First-principles data

| Crystal | Symmetry | System | Theory | Energy relative to the unstrained structure [meV atom⁻¹] | Direction-averaged in-plane stress σ<sub>ip</sub> (positive for tension) [GPa] |
|---|---|---|---|---|---|
| Mg5SSe4 | I4/mmm | +0.75% biaxial strain in the (001) plane | DFT (PBEsol) | 0.951 | 1.054 |